Simulation summary

Crystal  Space group  Case  Theory  Workfunction [eV]  experimental value
Nb₃AsP₂  Imm2, #44  (010) face, 10.1 Å slab  AM05  4.3  -
Co  -  (111) film, about 8 Å thick, with Ni for the outermost Co  PBE  4.9  -
Ti₆CN₅  C2/m, #12  (100) face, 13.6 Å slab  PBEsol  2.9  -
1T-TiSe2  P-3m1  sheet, 4 layers  PBE  5.4  -
ZrLiSiAs  P4/nmm  (100) surface, 7.3 Å film  LDA  4.2  -
L10 NiCu  -  (110) face, 3.4 Å slab  LDA  5.3  -
NiCuAl  -  (110)-oriented film, ~12 Å thick, outermost Al replaced by In  r2SCAN  4.4  -
corundum-type Ti2O3  R-3c  (0001) surface, 4.7 Å film  PBE  3.3  Ti2O3 (R-3c): work function 3.9 eV (single crystal, (10-12) face, UHV cleaved)